Computed values

formula, case, theory, remark, "length of the shortest O-H···O H-bond, measured from the surface H atom to the acceptor [Å]", largest-magnitude change in Si-O bond length on adsorption (signed) [Å], largest-magnitude change in C-O bond length on adsorption (signed) [Å]
SiMe3(OEt) adsorbed on α-cristobalite SiO2(101) with 2.4 OSiMe3 and 2.4 OH per nm², "coverage 0.61 × 10¹⁴ cm⁻², molecular state", r²SCAN+rVV10, "distant slab atoms move, so it may depend on the cell's size; one of several forms of this termination", 1.93, 0.021, 0.010